First-principles data

Boltzmann equation in r2SCAN run on BaB2S4 [Cc] finished: fraction of the phonon thermal conductivity carried by interband tunneling at room temperature (r2SCAN BTE) = 8.59 %, max-to-min anisotropy ratio of the phonon thermal conductivity at room temperature from r²SCAN BTE calculations = 3.20, r2SCAN BTE phonon thermal conductivity κ_ph in the direction of poorest heat conduction at room temperature = 0.83 W/m-K, mean relative phonon linewidth at room temperature (BTE, r2SCAN) = 2.53 %, avg. lattice thermal conductivity (LTC) at room temperature with the r2SCAN meta-GGA = 1.5 W/m-K
DFT (r2SCAN) run on HfTi2O6 (hafnium titanium oxide) [C2/m] finished: compression modulus = 174 GPa
phonons at Γ and the response to a field (r2SCAN+rVV10) run on chalcopyrite BeSnAs2 [I-42d], temperature: 900, bands: hse06, carriers: holes, doping: 19 finished: total (electronic + ionic) dielectric constant passed to AMSET = 13.2, effective polar optical phonon energy = 28 meV
DFT (r2SCAN) run on Ag5In2Cl12 (silver indium chloride) [P-1] (remark: the magnetic order is undecided) finished: net magnetization = 0.0 μB per atom
PBEsol, with HSE06's band energies run on Mg2Al2Se5 (magnesium aluminum selenide) [P-3m1] finished: acoustic-phonon contribution to the hole resistivity, to the nearest 5% = 0.00 %, momentum relaxation time τ_m for holes = 13 fs, μ_p ∥ c (uniaxial crystal) = 0.0 cm²/(V s), μ_p along the axis of maximum hole mobility, from full matrix elements = 35 cm²/(V s), thermopower magnitude at a hole density of 10¹⁸ cm⁻³ from the same model = 430 μV/K, valence-band DOS mass m*_DOS based on HSE06 band energies = 1.21 mₑ
DFT (r2SCAN) run on Mn6Fe7 intermetallic [R-3m], (10-11) surface plane finished: surface energy γ = 2.1 J m⁻²
r2SCAN+rVV10 run on Al2TeSe4 [I4/m], (121) surface plane finished: surface energy γ = 0.5 J m⁻²
Boltzmann equation in the hybrid HSE06, with Zn's mass set to 24.3 run on Mg2ZnAs2 [P3m1], temperature: 300, mass of: Zn, mass: 24.3 finished: coherence fraction κ_C/κ_L at room temperature (HSE06 phonon BTE, one element's mass changed) = 11.69 %, 4ph share of the total scattering rate of heat-carrying phonons at room temperature (HSE06 phonon BTE, mass substitution on one element) = 11.6 %, median mean free path for heat conduction at room temperature from the phonon Boltzmann equation with HSE06 and a modified mass for one element = 8.1 nm, a-axis lattice thermal conductivity at room temperature (BTE, HSE06, atomic mass of one element modified) = 2.11 W/m-K, κ_L along b at room temperature (BTE, HSE06, one element's mass modified) = 2.11 W/m-K, κ_ph parallel to c at room temperature from the Peierls–Boltzmann equation at the HSE06 level, with one element assigned a different mass = 1.49 W/m-K